1. N$_{6}$Ti$_{4}$Zr in Cmcm, Fe$_{\mathrm{i}}$ defect: r2SCAN meta-GGA interstitial iron binding energy -1.59 eV, relaxation volume of one Fe interstitial 9.3 Å³, M$_{tot}$(host cell + one Fe atom) − M$_{tot}$(host cell) 1.95 μ_B